DFT results

Formula & Symmetry & System & Theory & Remark & Result & measured \\
\hline
delafossite AgAlO2 & R-3m & +1.5% uniaxial strain along [11-20] & HLE16 & doubtful & harmonic average of the effective mass of holes over crystal directions 1.859 m_0 & - \\
tetragonal cadmium silicon phosphide (CdSiP2) & No. 122 & (001) in-plane biaxial strain of +1.5% & DFT (LDA) & - & harmonic average of the effective mass of holes over crystal directions 0.247 m_0 & unstrained CdSiP2 (chalcopyrite, I-42d): hole mass = 0.7 m_e \\
orthorhombic lithium trisilicate (Li2Si3O7) & No. 57 & under uniaxial strain of +1.6% in the [100] direction, other dimensions fixed & DFT-PBEsol & doubtful & harmonic average of the effective mass of holes over crystal directions 4.343 m_0 & - \\
monoclinic Al2SeSCl2 & No. 6 & under uniaxial strain of +2.4% in the [010] direction, other dimensions fixed & DFT (LDA) & doubtful & harmonic average of the effective mass of holes over crystal directions 1.592 m_0 & - \\
monoclinic ordered ZnSe0.25Te0.5S0.25 & No. 8 & [001] axis strained uniaxially by -0.8% & DFT-PBEsol & - & harmonic average of the effective mass of holes over crystal directions 0.259 m_0; strain energy 0.374 meV per atom; axial stress under uniaxial loading (tensile positive) -0.577 GPa & - \\
trigonal Ga2InTeSe2 & No. 156 & - & mBEEF & - & harmonic average of the effective mass of holes over crystal directions 0.316 m_0 & - \\
SrCaSnP2 & Cmc21 & - & DFT-PBEsol & doubtful: the gap is so narrow that the bands may be inverted & harmonic average of the effective mass of holes over crystal directions 0.305 m_0 & - \\
hexagonal boron iodide (BI3) & No. 176 & - & rev-vdW-DF2 & doubtful & harmonic average of the effective mass of holes over crystal directions 1.625 m_0 & - \\
triclinic gallium tantalate (GaTaO4) & No. 1 & - & DFT-r2SCAN & doubtful & harmonic average of the effective mass of holes over crystal directions 3.529 m_0 & - \\
monoclinic lanthanum dititanate & - & - & DFT-PBEsol & - & harmonic average of the effective mass of holes over crystal directions 2.011 m_0 & - \\
kyanite (Al2SiO5) & - & [100] axis strained uniaxially by -2.4% & r²SCAN+D4 & - & harmonic average of the effective mass of holes over crystal directions 2.571 m_0 & - \\
triclinic C10H8N2S & No. 2 & external pressure of 4.5 GPa & TM & - & harmonic average of the effective mass of holes over crystal directions 2.598 m_0 & - \\
monoclinic C10H4Cl2N4Te4 & No. 14 & - & rVV10 & - & harmonic average of the effective mass of holes over crystal directions 1.504 m_0 & - \\
orthorhombic ordered Cs0.5Na0.5BiTi2O6 & No. 38 & - & DFT-PBEsol & doubtful & harmonic average of the effective mass of holes over crystal directions 1.497 m_0 & - \\
orthorhombic SnZnCdO4 & No. 51 & under uniaxial strain of -3% in the [001] direction, other dimensions fixed & DFT-PBEsol & doubtful & harmonic average of the effective mass of holes over crystal directions 2.715 m_0 & - \\
triclinic C18H14O2Se2 & No. 2 & - & rVV10 & doubtful & harmonic average of the effective mass of holes over crystal directions 1.478 m_0 & - \\
orthorhombic ordered Ba0.5Sr0.5ZrO3 & No. 44 & - & DFT-r2SCAN & doubtful & harmonic average of the effective mass of holes over crystal directions 2.374 m_0 & - \\
orthorhombic La2MgCaO5 & No. 71 & - & DFT-r2SCAN & - & harmonic average of the effective mass of holes over crystal directions 1.376 m_0 & - \\
trigonal Cd2MgTe3 & No. 156 & - & PBEsol+D3 & - & harmonic average of the effective mass of holes over crystal directions 0.234 m_0 & - \\
33R-silicon carbide & - & (10-10) in-plane biaxial strain of +2.4%, no out-of-plane cell relaxation & DFT-r2SCAN & - & harmonic average of the effective mass of holes over crystal directions 0.630 m_0; strain energy 21.03 meV per atom; average in-plane normal stress (+ tensile, − compressive) 13.05 GPa & unstrained SiC (alpha, wurtzite, P63mc): hole mass = 1 m_e (300 K) \\
rhombohedral ordered Mg0.5Zn0.5S0.25Te0.75 & No. 160 & - & DFT-PBEsol & - & harmonic average of the effective mass of holes over crystal directions 0.285 m_0 & - \\
trigonal La2CCl2 & No. 164 & cell parameters taken from Gd2CCl2 & r²SCAN+D3(BJ) & - & harmonic average of the effective mass of holes over crystal directions 1.799 m_0 & - \\
monoclinic ZrMgSi2O7 & No. 5 & - & MS2 & - & harmonic average of the effective mass of holes over crystal directions 2.516 m_0 & - \\
orthorhombic indium monosulfide (InS) & No. 58 & - & DFT-PBEsol & - & harmonic average of the effective mass of holes over crystal directions 0.322 m_0 & - \\